Relaxed structures from a DFT study of Si2H6 adsorbed on Si-terminated CoSi2(111) precovered with 2.7 (Cp) per nm²

They can include metastable forms and reference structures, such as a clean host or a free molecule. Learned potentials proposed many of the starting structures, and made any amorphous part.

A slab (C20Co48H26Si98), relaxed in rev-vdW-DF2 with the first 72 atoms held:
192
Lattice="13.1029 0 0 -6.5515 11.3475 0 0 0 32.5" pbc="T T F"
Si 4.368 0 6
Si 10.919 0 6
Si 1.092 1.891 6
Si 7.643 1.891 6
Si -2.184 3.783 6
Si 4.368 3.783 6
Si 1.092 5.674 6
Si 7.643 5.674 6
Si -2.184 7.565 6
Si 4.368 7.565 6
Si -5.46 9.456 6
Si 1.092 9.456 6
Co 2.184 0 6.772
Co 8.735 0 6.772
Co -1.092 1.891 6.772
Co 5.46 1.891 6.772
Co 2.184 3.783 6.772
Co 8.735 3.783 6.772
Co -1.092 5.674 6.772
Co 5.459 5.674 6.772
Co -4.368 7.565 6.772
Co 2.184 7.565 6.772
Co -1.092 9.456 6.772
Co 5.459 9.456 6.772
Si 0 0 7.544
Si 6.551 0 7.544
Si 3.276 1.891 7.544
Si 9.827 1.891 7.544
Si 0 3.783 7.544
Si 6.551 3.783 7.544
Si -3.276 5.674 7.544
Si 3.276 5.674 7.544
Si 0 7.565 7.544
Si 6.551 7.565 7.544
Si -3.276 9.456 7.544
Si 3.276 9.456 7.544
Si 2.184 0 9.088
Si 8.735 0 9.088
Si -1.092 1.891 9.088
Si 5.46 1.891 9.088
Si 2.184 3.783 9.088
Si 8.735 3.783 9.088
Si -1.092 5.674 9.088
Si 5.459 5.674 9.088
Si -4.368 7.565 9.088
Si 2.184 7.565 9.088
Si -1.092 9.456 9.088
Si 5.459 9.456 9.088
Co 0 0 9.861
Co 6.551 0 9.861
Co 3.276 1.891 9.861
Co 9.827 1.891 9.861
Co 0 3.783 9.861
Co 6.551 3.783 9.861
Co -3.276 5.674 9.861
Co 3.276 5.674 9.861
Co 0 7.565 9.861
Co 6.551 7.565 9.861
Co -3.276 9.456 9.861
Co 3.276 9.456 9.861
Si 4.368 0 10.633
Si 10.919 0 10.633
Si 1.092 1.891 10.633
Si 7.643 1.891 10.633
Si -2.184 3.783 10.633
Si 4.368 3.783 10.633
Si 1.092 5.674 10.633
Si 7.643 5.674 10.633
Si -2.184 7.565 10.633
Si 4.368 7.565 10.633
Si -5.46 9.456 10.633
Si 1.092 9.456 10.633
Si 6.55 0.004 12.181
Si 3.278 1.892 12.172
Si 9.831 1.895 12.172
Si 0.002 3.782 12.17
Si 6.544 3.79 12.172
Si -3.269 5.668 12.187
Si 3.281 5.672 12.174
Si -0.007 7.568 12.182
Si 6.545 7.563 12.174
Si -3.279 9.46 12.171
Si 3.285 9.459 12.172
Si 6.554 11.335 12.188
Co 1.084 1.891 12.942
Co 7.641 1.899 12.939
Co 1.089 5.68 12.938
Co 7.644 5.683 12.946
Co -2.187 7.575 12.944
Co 1.096 9.458 12.925
Co 4.369 0.001 12.953
Co 10.923 0.008 12.954
Co -2.173 3.776 12.972
Co 4.367 3.781 12.983
Co 4.366 7.567 12.968
Co 7.646 9.443 12.96
Si 2.183 0.001 13.663
Si 8.737 0.009 13.671
Si -1.083 1.888 13.733
Si 5.462 1.893 13.72
Si 2.176 3.783 13.656
Si 8.73 3.786 13.666
Si -1.087 5.679 13.686
Si 5.462 5.676 13.686
Si 2.186 7.567 13.701
Si 8.737 7.56 13.724
Si -1.087 9.463 13.695
Si 5.458 9.456 13.689
Si -2.217 7.595 15.247
Si 1.127 9.465 15.211
Si 4.381 0.014 15.275
Si 10.932 0.042 15.282
Si 1.089 1.909 15.273
Si 7.628 1.922 15.26
Si -2.115 3.713 15.303
Si 4.423 3.722 15.341
Si 1.116 5.682 15.252
Si 7.636 5.705 15.277
Si 4.299 7.564 15.317
Si 7.68 9.372 15.291
Co 8.746 0.032 15.948
Co 2.198 3.792 15.913
Co 8.752 3.791 15.93
Co -4.36 11.34 15.926
Co -1.084 5.697 15.963
Co 5.458 5.681 15.952
Co 2.12 7.582 16.033
Co -1.067 9.451 15.993
Co 5.449 9.454 15.959
Co -1.028 1.849 16.135
Co 5.501 1.828 16.078
Co -4.331 7.511 16.125
Si -3.229 5.612 16.574
Si -0.028 7.564 16.633
Si -6.501 11.268 16.573
Si 0.052 11.295 16.609
Si 3.236 1.897 16.728
Si 6.591 3.826 16.745
Si 3.287 9.511 16.729
Si 9.788 1.912 16.761
Si 0.05 3.853 16.753
Si 3.307 5.64 16.759
Si 6.478 7.571 16.777
Si -3.237 9.509 16.751
C 5.535 1.692 18.149
C 1.734 7.588 18.091
C -0.968 1.872 18.218
C -4.292 7.459 18.209
C 4.054 1.848 18.531
C 6.232 3.005 18.528
C 2.61 6.384 18.489
C 2.535 8.845 18.465
C 10.646 1.976 18.56
C -0.333 3.222 18.585
C 7.326 7.596 18.572
C -3.627 8.798 18.558
H 5.988 0.828 18.675
H -0.476 1.028 18.729
H -3.814 6.613 18.732
H 0.794 7.567 18.691
H 1.922 9.68 18.834
H 2.042 5.55 18.933
H 7.209 2.887 19.024
H 3.62 0.983 19.061
H 10.239 1.117 19.118
H 6.902 6.746 19.131
H -2.661 8.718 19.08
H 0.609 3.165 19.153
C 10.505 3.297 19.215
C -1.43 3.982 19.229
C 7.234 8.915 19.241
C -4.685 9.57 19.242
C 4.005 3.13 19.274
C 5.207 3.753 19.285
C 3.645 6.986 19.363
C 3.59 8.339 19.361
H 9.552 3.68 19.589
H -1.305 4.997 19.612
H 6.302 9.323 19.631
H -4.532 10.577 19.636
H 8.135 0.569 19.68
H 3.092 3.523 19.727
H 5.415 4.717 19.749
H 4.385 6.402 19.907
H 4.273 8.996 19.899
H -0.32 8.849 20.255
H -1.798 10.755 20.506
Si 7.793 0.172 21.081
Si -0.6 10.068 21.076
H 2.437 10.855 21.686
H 7.478 1.408 21.858
H -0.922 9.636 22.47

A slab (C20Co48H26Si98), relaxed in rev-vdW-DF2 with the first 72 atoms held:
192
Lattice="13.1029 0 0 -6.5515 11.3475 0 0 0 32.5" pbc="T T F"
Si 4.368 0 6
Si 10.919 0 6
Si 1.092 1.891 6
Si 7.643 1.891 6
Si -2.184 3.783 6
Si 4.368 3.783 6
Si 1.092 5.674 6
Si 7.643 5.674 6
Si -2.184 7.565 6
Si 4.368 7.565 6
Si -5.46 9.456 6
Si 1.092 9.456 6
Co 2.184 0 6.772
Co 8.735 0 6.772
Co -1.092 1.891 6.772
Co 5.46 1.891 6.772
Co 2.184 3.783 6.772
Co 8.735 3.783 6.772
Co -1.092 5.674 6.772
Co 5.459 5.674 6.772
Co -4.368 7.565 6.772
Co 2.184 7.565 6.772
Co -1.092 9.456 6.772
Co 5.459 9.456 6.772
Si 0 0 7.544
Si 6.551 0 7.544
Si 3.276 1.891 7.544
Si 9.827 1.891 7.544
Si 0 3.783 7.544
Si 6.551 3.783 7.544
Si -3.276 5.674 7.544
Si 3.276 5.674 7.544
Si 0 7.565 7.544
Si 6.551 7.565 7.544
Si -3.276 9.456 7.544
Si 3.276 9.456 7.544
Si 2.184 0 9.088
Si 8.735 0 9.088
Si -1.092 1.891 9.088
Si 5.46 1.891 9.088
Si 2.184 3.783 9.088
Si 8.735 3.783 9.088
Si -1.092 5.674 9.088
Si 5.459 5.674 9.088
Si -4.368 7.565 9.088
Si 2.184 7.565 9.088
Si -1.092 9.456 9.088
Si 5.459 9.456 9.088
Co 0 0 9.861
Co 6.551 0 9.861
Co 3.276 1.891 9.861
Co 9.827 1.891 9.861
Co 0 3.783 9.861
Co 6.551 3.783 9.861
Co -3.276 5.674 9.861
Co 3.276 5.674 9.861
Co 0 7.565 9.861
Co 6.551 7.565 9.861
Co -3.276 9.456 9.861
Co 3.276 9.456 9.861
Si 4.368 0 10.633
Si 10.919 0 10.633
Si 1.092 1.891 10.633
Si 7.643 1.891 10.633
Si -2.184 3.783 10.633
Si 4.368 3.783 10.633
Si 1.092 5.674 10.633
Si 7.643 5.674 10.633
Si -2.184 7.565 10.633
Si 4.368 7.565 10.633
Si -5.46 9.456 10.633
Si 1.092 9.456 10.633
Si 3.278 1.894 12.171
Si 9.804 1.908 12.168
Si 0.004 3.806 12.168
Si 6.575 3.809 12.182
Si -3.269 5.674 12.175
Si 3.282 5.668 12.175
Si -0.024 7.561 12.184
Si 6.532 7.577 12.172
Si -3.27 9.485 12.181
Si 3.272 9.454 12.171
Si -6.538 11.326 12.175
Si 0.009 11.341 12.178
Co 10.918 0.011 12.898
Co 1.088 1.888 12.903
Co -2.184 3.789 12.936
Co 4.391 3.765 12.947
Co -2.222 7.575 12.943
Co 4.385 0.036 12.966
Co 7.613 1.905 12.997
Co 1.103 5.702 12.99
Co 7.668 5.716 12.95
Co 4.34 7.569 12.976
Co -5.444 9.438 12.992
Co 1.096 9.43 12.955
Si -1.094 1.899 13.649
Si 2.187 3.779 13.633
Si 2.184 11.346 13.635
Si 2.191 0.012 13.686
Si 8.741 3.801 13.685
Si -1.097 5.68 13.687
Si 5.469 5.679 13.655
Si -1.098 9.461 13.683
Si 5.448 9.465 13.662
Si 5.458 1.896 13.808
Si -4.368 7.569 13.801
Si 2.184 7.568 13.803
Si 10.906 0.049 15.171
Si 1.063 1.903 15.177
Si -2.149 3.728 15.244
Si -2.232 7.565 15.242
Si 4.406 0.043 15.275
Si 7.564 1.89 15.339
Si 4.393 3.751 15.251
Si 1.133 5.732 15.331
Si 7.665 5.735 15.263
Si 4.31 7.561 15.293
Si 1.096 9.42 15.26
Si 7.662 9.377 15.31
Co 8.712 0.011 15.895
Co 2.184 3.791 15.893
Co 5.462 5.672 15.917
Co 5.452 9.488 15.932
Co -1.067 1.853 15.983
Co 8.721 3.787 15.959
Co -1.076 5.691 15.969
Co -1.104 9.453 15.97
Co -4.375 11.327 15.975
Co 5.407 1.89 16.332
Co 8.748 7.528 16.345
Co 2.199 7.604 16.323
Si 3.119 1.906 16.562
Si 6.566 3.856 16.608
Si -3.192 5.552 16.599
Si -0.072 7.586 16.648
Si -3.238 9.495 16.624
Si 3.329 9.607 16.558
Si -6.546 11.34 16.578
Si 9.778 1.889 16.698
Si 0.03 3.823 16.704
Si 3.341 5.58 16.731
Si 6.427 7.565 16.723
Si 0.048 11.252 16.756
C 12.217 1.525 18.054
C 5.25 1.139 18.314
C 8.172 7.092 18.313
C 2.937 7.361 18.286
C 10.726 1.643 18.428
C -0.239 2.875 18.434
H 4.234 0.775 18.487
C 5.648 2.515 18.507
C 1.535 7.671 18.488
H 3.737 8.082 18.471
C -3.99 8.187 18.498
H 8.42 6.058 18.57
C 6.41 0.27 18.702
H 12.682 0.721 18.667
H 4.916 3.305 18.697
C 3.151 5.93 18.677
C 6.8 7.604 18.662
H 1.207 8.69 18.711
H -2.946 7.985 18.76
H 10.31 0.719 18.858
H 0.766 2.767 18.871
C 6.967 2.487 19.142
C 0.941 6.498 19.14
C -4.752 9.291 19.099
C 7.402 1.199 19.249
C 1.868 5.504 19.245
H 4.078 5.66 19.197
H 6.119 6.939 19.206
C 7.033 8.958 19.181
H -0.343 10.677 19.229
C 10.669 2.854 19.278
C -1.261 3.528 19.282
H 7.524 3.377 19.432
H -0.104 6.436 19.439
H -4.326 10.257 19.367
H 6.235 9.619 19.52
H 8.367 0.886 19.643
H 1.69 4.51 19.652
H 9.759 3.192 19.775
H -1.1 4.483 19.782
H 3.049 10.093 19.776
H 12.512 0.397 21.102
H 4.192 8.471 21.163
Si 3.455 9.772 21.181
Si 11.359 0.148 22.022
H 2.218 9.613 22.004
H 10.566 1.406 22.151
H 5.344 11.12 23.364

A slab (C20Co48H26Si98), relaxed in rev-vdW-DF2 with the first 72 atoms held:
192
Lattice="13.1029 0 0 -6.5515 11.3475 0 0 0 32.5" pbc="T T F"
Si 4.368 0 6
Si 10.919 0 6
Si 1.092 1.891 6
Si 7.643 1.891 6
Si -2.184 3.783 6
Si 4.368 3.783 6
Si 1.092 5.674 6
Si 7.643 5.674 6
Si -2.184 7.565 6
Si 4.368 7.565 6
Si -5.46 9.456 6
Si 1.092 9.456 6
Co 2.184 0 6.772
Co 8.735 0 6.772
Co -1.092 1.891 6.772
Co 5.46 1.891 6.772
Co 2.184 3.783 6.772
Co 8.735 3.783 6.772
Co -1.092 5.674 6.772
Co 5.459 5.674 6.772
Co -4.368 7.565 6.772
Co 2.184 7.565 6.772
Co -1.092 9.456 6.772
Co 5.459 9.456 6.772
Si 0 0 7.544
Si 6.551 0 7.544
Si 3.276 1.891 7.544
Si 9.827 1.891 7.544
Si 0 3.783 7.544
Si 6.551 3.783 7.544
Si -3.276 5.674 7.544
Si 3.276 5.674 7.544
Si 0 7.565 7.544
Si 6.551 7.565 7.544
Si -3.276 9.456 7.544
Si 3.276 9.456 7.544
Si 2.184 0 9.088
Si 8.735 0 9.088
Si -1.092 1.891 9.088
Si 5.46 1.891 9.088
Si 2.184 3.783 9.088
Si 8.735 3.783 9.088
Si -1.092 5.674 9.088
Si 5.459 5.674 9.088
Si -4.368 7.565 9.088
Si 2.184 7.565 9.088
Si -1.092 9.456 9.088
Si 5.459 9.456 9.088
Co 0 0 9.861
Co 6.551 0 9.861
Co 3.276 1.891 9.861
Co 9.827 1.891 9.861
Co 0 3.783 9.861
Co 6.551 3.783 9.861
Co -3.276 5.674 9.861
Co 3.276 5.674 9.861
Co 0 7.565 9.861
Co 6.551 7.565 9.861
Co -3.276 9.456 9.861
Co 3.276 9.456 9.861
Si 4.368 0 10.633
Si 10.919 0 10.633
Si 1.092 1.891 10.633
Si 7.643 1.891 10.633
Si -2.184 3.783 10.633
Si 4.368 3.783 10.633
Si 1.092 5.674 10.633
Si 7.643 5.674 10.633
Si -2.184 7.565 10.633
Si 4.368 7.565 10.633
Si -5.46 9.456 10.633
Si 1.092 9.456 10.633
Si 0.015 0.022 12.174
Si 6.547 0.002 12.167
Si 3.277 1.89 12.176
Si 9.829 1.885 12.18
Si -0.005 3.787 12.18
Si 6.521 3.781 12.175
Si 3.286 5.681 12.182
Si 9.814 5.678 12.165
Si 0.01 7.552 12.183
Si 6.557 7.561 12.184
Si -3.274 9.459 12.171
Si 3.283 9.466 12.17
Co 7.638 1.901 12.941
Co 10.905 3.794 12.926
Co -2.182 7.562 12.936
Co 4.374 7.579 12.936
Co -5.466 9.469 12.94
Co 1.096 9.454 12.932
Co 4.364 0.002 12.967
Co 10.934 0 12.967
Co 1.105 1.926 12.983
Co 4.33 3.787 13
Co 1.11 5.656 12.951
Co 7.636 5.66 12.954
Si -4.37 7.568 13.648
Si 2.184 0.005 13.675
Si 8.729 0.003 13.655
Si -1.091 1.906 13.661
Si 5.458 1.888 13.672
Si 8.729 3.779 13.705
Si -1.092 5.679 13.682
Si 5.454 5.678 13.686
Si 2.193 7.574 13.691
Si -1.086 9.456 13.696
Si 5.473 9.458 13.727
Si 2.179 3.787 13.819
Si 10.89 3.819 15.213
Si 1.126 5.665 15.239
Si -2.18 7.589 15.248
Si 4.387 7.607 15.242
Si 1.106 9.472 15.244
Si 1.156 1.919 15.316
Si 7.659 1.925 15.267
Si 4.311 3.749 15.347
Si 7.683 5.593 15.282
Si -5.47 9.485 15.274
Si -2.116 11.279 15.317
Si 4.433 11.256 15.297
Co 2.219 0.003 15.938
Co 8.755 0.005 15.916
Co -1.079 1.894 15.921
Co 5.489 1.886 15.934
Co -4.37 7.568 15.905
Co -1.069 5.704 15.977
Co 5.451 5.657 15.96
Co 2.206 7.576 15.987
Co -1.032 9.396 16.022
Co 8.799 3.745 16.107
Co 5.503 9.389 16.14
Co 2.137 3.816 16.306
Si 9.881 1.828 16.541
Si -0.129 3.791 16.549
Si 3.308 5.746 16.629
Si 0.052 7.547 16.646
Si 6.607 7.477 16.57
Si 6.598 0.034 16.747
Si 0.049 0.051 16.734
Si -3.236 5.751 16.738
Si -3.294 9.445 16.727
Si 3.358 1.799 16.778
Si 6.511 3.775 16.765
Si 3.226 9.476 16.782
C -0.867 9.107 18.084
C 8.919 3.741 18.186
C 5.48 9.465 18.225
C 1.913 3.179 18.282
C 2.366 4.548 18.447
H 0.891 2.877 18.54
C 7.431 3.793 18.541
C -2.355 9.19 18.473
C -0.229 10.45 18.497
C 9.512 5.11 18.562
H 1.652 5.359 18.618
C 3.991 9.613 18.593
C 6.155 10.807 18.563
C 3.04 2.277 18.686
H 9.444 2.917 18.7
H -0.383 8.286 18.665
H 5.954 8.616 18.743
H -2.765 8.258 18.893
H 0.772 10.353 18.947
H 7.066 2.899 19.074
C 3.664 4.479 19.125
H -2.631 5.076 19.101
H -6.012 10.727 19.143
C 11.632 0.265 19.194
H 2.798 1.361 19.233
C 4.052 3.179 19.249
C 7.264 5.086 19.245
C 8.406 5.812 19.248
H 3.573 8.789 19.196
C 3.896 10.96 19.207
H 4.235 5.356 19.425
C -2.42 10.375 19.356
C -1.258 11.069 19.364
H 9.512 0.031 19.585
H 11.787 1.284 19.556
H -0.477 5.934 19.601
H 5.001 2.844 19.665
H 6.315 5.431 19.654
H 8.498 6.821 19.659
H 5.458 0.656 19.903
H -3.33 10.663 19.887
H 0.805 7.573 20.84
Si -0.119 6.402 20.977
H -2.803 8.064 21.448
H 0.613 5.301 21.674
Si -2.06 6.981 22.159
H -2.95 5.787 22.274
H -1.714 7.459 23.53

A slab (C20Co48H26Si98), relaxed in rev-vdW-DF2 with the first 72 atoms held:
192
Lattice="13.1029 0 0 -6.5515 11.3475 0 0 0 32.5" pbc="T T F"
Si 4.368 0 6
Si 10.919 0 6
Si 1.092 1.891 6
Si 7.643 1.891 6
Si -2.184 3.783 6
Si 4.368 3.783 6
Si 1.092 5.674 6
Si 7.643 5.674 6
Si -2.184 7.565 6
Si 4.368 7.565 6
Si -5.46 9.456 6
Si 1.092 9.456 6
Co 2.184 0 6.772
Co 8.735 0 6.772
Co -1.092 1.891 6.772
Co 5.46 1.891 6.772
Co 2.184 3.783 6.772
Co 8.735 3.783 6.772
Co -1.092 5.674 6.772
Co 5.459 5.674 6.772
Co -4.368 7.565 6.772
Co 2.184 7.565 6.772
Co -1.092 9.456 6.772
Co 5.459 9.456 6.772
Si 0 0 7.544
Si 6.551 0 7.544
Si 3.276 1.891 7.544
Si 9.827 1.891 7.544
Si 0 3.783 7.544
Si 6.551 3.783 7.544
Si -3.276 5.674 7.544
Si 3.276 5.674 7.544
Si 0 7.565 7.544
Si 6.551 7.565 7.544
Si -3.276 9.456 7.544
Si 3.276 9.456 7.544
Si 2.184 0 9.088
Si 8.735 0 9.088
Si -1.092 1.891 9.088
Si 5.46 1.891 9.088
Si 2.184 3.783 9.088
Si 8.735 3.783 9.088
Si -1.092 5.674 9.088
Si 5.459 5.674 9.088
Si -4.368 7.565 9.088
Si 2.184 7.565 9.088
Si -1.092 9.456 9.088
Si 5.459 9.456 9.088
Co 0 0 9.861
Co 6.551 0 9.861
Co 3.276 1.891 9.861
Co 9.827 1.891 9.861
Co 0 3.783 9.861
Co 6.551 3.783 9.861
Co -3.276 5.674 9.861
Co 3.276 5.674 9.861
Co 0 7.565 9.861
Co 6.551 7.565 9.861
Co -3.276 9.456 9.861
Co 3.276 9.456 9.861
Si 4.368 0 10.633
Si 10.919 0 10.633
Si 1.092 1.891 10.633
Si 7.643 1.891 10.633
Si -2.184 3.783 10.633
Si 4.368 3.783 10.633
Si 1.092 5.674 10.633
Si 7.643 5.674 10.633
Si -2.184 7.565 10.633
Si 4.368 7.565 10.633
Si -5.46 9.456 10.633
Si 1.092 9.456 10.633
Si 3.281 1.894 12.171
Si 9.806 1.908 12.168
Si 0.007 3.806 12.169
Si 6.577 3.809 12.182
Si -3.266 5.673 12.175
Si 3.285 5.667 12.175
Si -0.021 7.561 12.184
Si 6.536 7.577 12.172
Si -3.267 9.485 12.18
Si 3.275 9.454 12.171
Si -6.535 11.326 12.175
Si 0.012 11.341 12.178
Co 10.921 0.011 12.898
Co 1.091 1.888 12.903
Co -2.181 3.789 12.936
Co 4.395 3.764 12.948
Co -2.219 7.574 12.942
Co 4.389 0.036 12.967
Co 7.617 1.905 12.997
Co 1.106 5.702 12.991
Co 7.671 5.715 12.951
Co 4.344 7.569 12.975
Co -5.441 9.439 12.992
Co 1.1 9.43 12.955
Si 2.19 3.779 13.633
Si 2.187 11.346 13.636
Si 2.194 0.012 13.685
Si -1.09 1.899 13.65
Si 8.744 3.8 13.688
Si -1.094 5.68 13.688
Si 5.472 5.679 13.656
Si -1.095 9.46 13.68
Si 5.451 9.465 13.661
Si 5.463 1.896 13.809
Si -4.364 7.568 13.8
Si 2.189 7.567 13.804
Si 10.912 0.05 15.171
Si 1.07 1.903 15.177
Si -2.143 3.727 15.245
Si -2.226 7.562 15.24
Si 4.412 0.044 15.276
Si 7.571 1.891 15.338
Si 4.401 3.752 15.252
Si 1.14 5.732 15.332
Si 7.672 5.733 15.264
Si 4.318 7.561 15.291
Si 1.103 9.419 15.26
Si 7.668 9.377 15.31
Co 8.718 0.012 15.896
Co 2.191 3.791 15.893
Co 5.47 5.673 15.918
Co 5.459 9.489 15.93
Co -1.06 1.853 15.984
Co 8.729 3.786 15.963
Co -1.069 5.689 15.97
Co -1.099 9.45 15.966
Co -4.368 11.328 15.975
Co 5.416 1.891 16.334
Co 8.754 7.527 16.343
Co 2.208 7.603 16.321
Si 3.128 1.905 16.564
Si 6.574 3.857 16.612
Si -3.185 5.551 16.601
Si -0.067 7.585 16.645
Si -3.232 9.493 16.622
Si 3.336 9.608 16.554
Si -6.539 11.341 16.58
Si 9.786 1.888 16.705
Si 0.037 3.822 16.704
Si 3.348 5.579 16.732
Si 6.434 7.567 16.726
Si 0.052 11.248 16.748
C -0.866 1.513 18.057
C 5.258 1.141 18.315
C 8.18 7.096 18.313
C 2.966 7.363 18.281
C 10.744 1.632 18.431
C -0.22 2.866 18.431
H 3.778 8.077 18.446
H 4.238 0.794 18.497
C 5.679 2.509 18.514
C 1.571 7.688 18.489
C -3.976 8.188 18.494
H 8.425 6.061 18.569
C 6.405 0.251 18.692
H -0.404 0.714 18.677
H 4.961 3.308 18.715
C 3.168 5.932 18.679
C 6.812 7.614 18.666
H 1.247 8.713 18.694
H -2.932 7.983 18.754
H 10.331 0.707 18.858
H 0.788 2.762 18.859
C 7.001 2.455 19.142
C -4.733 9.294 19.099
C 7.415 1.16 19.242
H 4.095 5.654 19.194
C 0.967 6.526 19.15
H 6.13 6.951 19.213
C 7.051 8.966 19.186
H -0.364 10.658 19.21
C 10.694 2.836 19.292
C -1.238 3.512 19.292
C 1.883 5.522 19.255
H 7.575 3.335 19.43
H -4.3 10.257 19.369
H -0.078 6.475 19.454
H 6.255 9.626 19.537
H 8.378 0.829 19.628
H 1.696 4.531 19.665
H 9.787 3.169 19.799
H -1.073 4.465 19.796
H 3.442 10.092 19.978
H 0.122 8.961 21.027
H 3.746 8.008 21.183
Si 3.285 9.424 21.31
Si 1.058 9.53 22.043
H 4.168 10.128 22.289
H 0.674 10.95 22.297
H 0.908 8.756 23.311

A slab (C20Co48H26Si98), relaxed in rev-vdW-DF2 with the first 72 atoms held:
192
Lattice="13.1029 0 0 -6.5515 11.3475 0 0 0 32.5" pbc="T T F"
Si 4.368 0 6
Si 10.919 0 6
Si 1.092 1.891 6
Si 7.643 1.891 6
Si -2.184 3.782 6
Si 4.368 3.782 6
Si 1.092 5.674 6
Si 7.643 5.674 6
Si -2.184 7.565 6
Si 4.368 7.565 6
Si -5.46 9.456 6
Si 1.092 9.456 6
Co 2.184 0 6.772
Co 8.735 0 6.772
Co -1.092 1.891 6.772
Co 5.46 1.891 6.772
Co 2.184 3.782 6.772
Co 8.735 3.782 6.772
Co -1.092 5.674 6.772
Co 5.46 5.674 6.772
Co -4.368 7.565 6.772
Co 2.184 7.565 6.772
Co -1.092 9.456 6.772
Co 5.46 9.456 6.772
Si 0 0 7.544
Si 6.552 0 7.544
Si 3.276 1.891 7.544
Si 9.827 1.891 7.544
Si 0 3.782 7.544
Si 6.552 3.782 7.544
Si -3.276 5.674 7.544
Si 3.276 5.674 7.544
Si 0 7.565 7.544
Si 6.552 7.565 7.544
Si -3.276 9.456 7.544
Si 3.276 9.456 7.544
Si 2.184 0 9.088
Si 8.735 0 9.088
Si -1.092 1.891 9.088
Si 5.46 1.891 9.088
Si 2.184 3.782 9.088
Si 8.735 3.782 9.088
Si -1.092 5.674 9.088
Si 5.46 5.674 9.088
Si -4.368 7.565 9.088
Si 2.184 7.565 9.088
Si -1.092 9.456 9.088
Si 5.46 9.456 9.088
Co 0 0 9.86
Co 6.552 0 9.86
Co 3.276 1.891 9.86
Co 9.827 1.891 9.86
Co 0 3.782 9.86
Co 6.552 3.782 9.86
Co -3.276 5.674 9.86
Co 3.276 5.674 9.86
Co 0 7.565 9.86
Co 6.552 7.565 9.86
Co -3.276 9.456 9.86
Co 3.276 9.456 9.86
Si 4.368 0 10.633
Si 10.919 0 10.633
Si 1.092 1.891 10.633
Si 7.643 1.891 10.633
Si -2.184 3.782 10.633
Si 4.368 3.782 10.633
Si 1.092 5.674 10.633
Si 7.643 5.674 10.633
Si -2.184 7.565 10.633
Si 4.368 7.565 10.633
Si -5.46 9.456 10.633
Si 1.092 9.456 10.633
Si 3.28 1.894 12.171
Si 9.805 1.907 12.168
Si 0.005 3.806 12.168
Si 6.576 3.808 12.182
Si -3.267 5.673 12.175
Si 3.283 5.667 12.175
Si -0.023 7.561 12.184
Si 6.535 7.577 12.172
Si -3.268 9.485 12.18
Si 3.274 9.454 12.171
Si -6.536 11.326 12.174
Si 0.01 11.341 12.178
Co 10.92 0.011 12.898
Co 1.09 1.888 12.903
Co -2.182 3.788 12.936
Co 4.393 3.764 12.947
Co -2.221 7.573 12.943
Co 4.387 0.036 12.967
Co 7.615 1.905 12.997
Co 1.104 5.701 12.99
Co 7.67 5.715 12.951
Co 4.343 7.569 12.975
Co -5.443 9.438 12.993
Co 1.098 9.43 12.955
Si 2.189 3.779 13.634
Si 2.185 11.346 13.636
Si 2.192 0.012 13.685
Si -1.092 1.898 13.65
Si 8.743 3.8 13.688
Si -1.096 5.679 13.688
Si 5.47 5.678 13.655
Si -1.097 9.46 13.681
Si 5.449 9.465 13.661
Si 5.461 1.896 13.808
Si -4.366 7.568 13.801
Si 2.187 7.567 13.803
Si 10.908 0.049 15.17
Si 1.067 1.903 15.177
Si -2.147 3.727 15.245
Si -2.23 7.562 15.242
Si 4.409 0.043 15.276
Si 7.569 1.89 15.338
Si 4.397 3.751 15.251
Si 1.137 5.73 15.331
Si 7.67 5.733 15.265
Si 4.314 7.56 15.292
Si 1.099 9.418 15.259
Si 7.666 9.376 15.311
Co 8.715 0.01 15.896
Co 2.188 3.791 15.894
Co 5.468 5.672 15.917
Co 5.456 9.489 15.93
Co -1.064 1.853 15.983
Co 8.726 3.785 15.964
Co -1.073 5.689 15.97
Co -1.102 9.45 15.967
Co -4.372 11.327 15.975
Co 5.411 1.891 16.331
Co 8.75 7.528 16.346
Co 2.204 7.601 16.32
Si 3.124 1.905 16.563
Si 6.571 3.855 16.61
Si -3.188 5.551 16.603
Si -0.069 7.584 16.644
Si -3.235 9.494 16.625
Si 3.333 9.606 16.555
Si -6.542 11.341 16.58
Si 9.783 1.886 16.705
Si 0.034 3.821 16.705
Si 3.347 5.579 16.732
Si 6.43 7.565 16.725
Si 0.049 11.249 16.748
C -0.87 1.506 18.056
C 5.253 1.15 18.312
C 8.174 7.095 18.316
C 2.951 7.367 18.281
C 10.741 1.621 18.431
C -0.226 2.859 18.431
H 4.233 0.803 18.499
C 5.674 2.519 18.507
C 1.549 7.677 18.48
H 3.752 8.089 18.461
C -3.989 8.191 18.501
H 8.422 6.061 18.572
C 6.401 0.261 18.691
H -0.405 0.708 18.677
H 4.954 3.317 18.707
C 3.164 5.937 18.678
C 6.802 7.606 18.665
H 1.218 8.698 18.692
H -2.945 7.991 18.763
H 10.328 0.694 18.855
H 0.783 2.756 18.857
C 6.995 2.467 19.138
C 0.955 6.508 19.139
C -4.753 9.293 19.103
C 7.409 1.171 19.241
C 1.881 5.514 19.248
H 4.092 5.667 19.196
H 6.121 6.939 19.208
C 7.033 8.959 19.188
H -0.37 10.67 19.211
C 10.69 2.822 19.297
C -1.243 3.501 19.296
H 7.568 3.347 19.427
H -0.091 6.445 19.436
H -4.325 10.258 19.374
H 6.233 9.613 19.538
H 8.372 0.842 19.629
H 1.703 4.52 19.657
H 9.784 3.152 19.806
H -1.079 4.453 19.802
H 3.251 10.095 20.045
H -0.105 8.872 20.899
H 3.537 7.99 21.217
Si 3.036 9.391 21.35
Si 0.773 9.431 21.972
H 0.346 10.835 22.244
H 3.846 10.091 22.393
H 0.578 8.619 23.21
